Calculated properties

Task: estimate the r2SCAN meta-GGA result for an O atom (bonded to 2 In, 1 Ga and 1 Zn; 3.43 Å from the defect) at interstitial H (charge -1; as a hydroxyl; nearest metals In at 2.5 Å, In at 2.5 Å, In at 2.8 Å, Zn at 2.8 Å and In at 3.0 Å) in amorphous InGaZnO4 (cooled at 270 K/ps) (remark: such values missed their lab check; a learned potential made the glass; metals trap two of the electrons, and in HSE06 such forms are almost never as stable as charge +1).
Answer: C_Q(¹⁷O) -3.07 MHz and asymmetry parameter of the nuclear quadrupole interaction 0.61